Computed values

bare RuAl(110) surface, surface Ru atom (bonded to 6 Al and 4 Ru, and to O of the adsorbate; level with the adsorbate-free surface's top heavy atom; one of 2 alike) beside intact adsorbed OH, coverage 1.00 per nm²
functional: r2SCAN ΔSCF on r2SCAN+rVV10 geometries
remark: its lab check passed, but had no case like this
Ru 3d5/2 chemical shift referenced to the substrate's own Ru 3d5/2 line: -0.01 eV
initial-state component of the Ru 3d5/2 binding energy shift with respect to the substrate line: 0.15 eV
relaxation contribution to the Ru 3d5/2 chemical shift with respect to the substrate peak: -0.16 eV

(2×2) phase of fcc-site O on Ir(111) at 1/4 ML coverage, Ru atom (bonded to H and 10 C) of intact adsorbed RuCp2, coverage 0.98 per nm²
functional: RPBE ΔSCF on r2SCAN+rVV10 geometries
remark: not checked against measurements; partly dissociated, with a bond stretched by over 18%; less sure for a transition metal in a compound
core-level Ru 3d5/2 binding-energy shift (relative to Ru bonded to 10 C in gaseous RuCp2, after adding the adsorbate-free surface's work function): 0.58 eV

uncovered (110) face of tungsten, Ru atom (bonded to 4 O) of intact adsorbed RuO4, coverage 0.88 per nm²
functional: r2SCAN ΔSCF on r2SCAN+rVV10 geometries
remark: not checked against measurements; partly dissociated, with a bond stretched by over 18%; at best metastable, as a reacted form is lower; less sure for a transition metal in a compound
shift in Ru 3d5/2 core ionisation energy (binding energy plus adsorbate-free surface work function) relative to ruthenium attached to 4 O in RuO₄ gas: -9.77 eV
initial-state contribution to ΔCEBE(Ru 3d5/2) w.r.t. Ru bonded to 4 O in an isolated RuO₄ molecule, with the work function φ of the adsorbate-free slab added: -5.59 eV
screening contribution to the Ru 3d5/2 binding energy shift with respect to Ru bound to 4 O in gaseous RuO₄, with the work function of the adsorbate-free surface added: -4.18 eV

gaseous (benzene)(1,3-cyclohexadiene)ruthenium (Ru(C6H6)(chd)), Ru atom (bonded to 10 C), isolated molecule
functional: HSE06 ΔSCF on r2SCAN+rVV10 geometries
remark: its lab check passed, but lacked some of these elements; less sure for a transition metal in a compound
core-level Ru 3d5/2 binding-energy shift (relative to Ru bonded to 10 C in gaseous RuCp2): -0.50 eV

α-cristobalite SiO₂(101) surface with 4.9 single silanol groups per nm², Ru atom (in a molecule with no bond to the surface; bonded to 10 C) of intact adsorbed (2,4-dimethylpentadienyl)(ethylcyclopentadienyl)ruthenium, coverage 0.61 per nm²
functional: PBEsol ΔSCF on r2SCAN+rVV10 geometries
remark: not checked against measurements; less sure for a transition metal in a compound
core-level Ru 3d5/2 binding-energy shift (relative to Ru bonded to 10 C in gaseous Ru(EtCp)(dmpd)): 0.34 eV

bare Mo(110), Ru atom (bonded to 7 C, and to Mo of the surface) of intact adsorbed tricarbonyl(2,3-dimethylbutadiene)ruthenium, coverage 0.89 per nm²
functional: PBEsol ΔSCF on r2SCAN+rVV10 geometries
remark: not checked against measurements; at best metastable, as a reacted form is lower; less sure for a transition metal in a compound
core-level Ru 3d5/2 binding-energy shift (relative to Ru bonded to 7 C in gaseous Ru(dmbd)(CO)3, after adding the adsorbate-free surface's work function): -1.90 eV

Ru(0001)-(2×2) with 0.25 ML of O in hcp sites, Ru atom (bonded to 7 C, and to 3 Ru of the surface) of intact adsorbed tricarbonyl(1,3-cyclohexadiene)ruthenium, coverage 0.99 per nm²
functional: r2SCAN ΔSCF on r2SCAN+rVV10 geometries
remark: not checked against measurements; less sure for a transition metal in a compound
core-level Ru 3d5/2 binding-energy shift (relative to Ru bonded to 7 C in gaseous Ru(chd)(CO)3, after adding the adsorbate-free surface's work function): -1.50 eV
initial-state part of the Ru 3d5/2 shift (relative to Ru bonded to 7 C in gaseous Ru(chd)(CO)3, after adding the adsorbate-free surface's work function): 0.91 eV
final-state (screening) part of the Ru 3d5/2 shift (relative to Ru bonded to 7 C in gaseous Ru(chd)(CO)3, after adding the adsorbate-free surface's work function): -2.41 eV

gaseous ruthenium tetroxide (RuO4), Ru atom (bonded to 4 O), isolated molecule
functional: r2SCAN ΔSCF on r2SCAN+rVV10 geometries
remark: its lab check passed, but lacked some of these elements; functionals disagree widely; less sure for a transition metal in a compound
core-level Ru 3d5/2 binding-energy shift (relative to Ru bonded to 10 C in gaseous RuCp2): 9.88 eV
initial-state part of the Ru 3d5/2 shift (relative to Ru bonded to 10 C in gaseous RuCp2): 8.72 eV
final-state (screening) part of the Ru 3d5/2 shift (relative to Ru bonded to 10 C in gaseous RuCp2): 1.16 eV

OH-terminated m-HfO₂(-111) (terminal OH: 2.3 nm⁻², bridging OH: 2.3 nm⁻²), Ru atom (bonded to 7 C) of intact adsorbed tricarbonyl(1,3-cyclohexadiene)ruthenium, coverage 0.76 per nm²
functional: r2SCAN ΔSCF on r2SCAN+rVV10 geometries
remark: not checked against measurements; less sure for a transition metal in a compound
core-level Ru 3d5/2 binding-energy shift (relative to Ru bonded to 7 C in gaseous Ru(chd)(CO)3): -0.17 eV
initial-state part of the Ru 3d5/2 shift (relative to Ru bonded to 7 C in gaseous Ru(chd)(CO)3): 0.78 eV
final-state (screening) part of the Ru 3d5/2 shift (relative to Ru bonded to 7 C in gaseous Ru(chd)(CO)3): -0.95 eV

uncovered (111) face of copper, Ru atom (in C8H8O2Ru; bonded to 6 C, and to 3 Cu of the surface) of reacted tricarbonyl(1,3-cyclohexadiene)ruthenium (split into C8H8O2Ru (on Cu) and CO (on Cu)), coverage 1.14 per nm²
functional: r2SCAN ΔSCF on r2SCAN+rVV10 geometries
remark: not checked against measurements; other products may be lower; less sure for a transition metal in a compound
core-level Ru 3d5/2 binding-energy shift (relative to Ru bonded to 7 C in gaseous Ru(chd)(CO)3, after adding the adsorbate-free surface's work function): -2.06 eV
initial-state part of the Ru 3d5/2 shift (relative to Ru bonded to 7 C in gaseous Ru(chd)(CO)3, after adding the adsorbate-free surface's work function): 0.35 eV
final-state (screening) part of the Ru 3d5/2 shift (relative to Ru bonded to 7 C in gaseous Ru(chd)(CO)3, after adding the adsorbate-free surface's work function): -2.41 eV

2×1-reconstructed Si(100) slab with both atoms of every dimer singly Cl-terminated, Ru atom (in O4Ru; bonded to 4 O, and to Si of the surface) of reacted RuO4 (split into Ru (on Si) and 4 × O (on Si)), coverage 0.85 per nm²
functional: HSE06 ΔSCF on r2SCAN+rVV10 geometries
remark: not checked against measurements; other products may be lower; less sure, as electrons probably drifted into a level that the hole pulls down; less sure for a transition metal in a compound
Ru 3d5/2 core-level shift with respect to Ru bound to 4 O atoms in gaseous RuO₄: -11.83 eV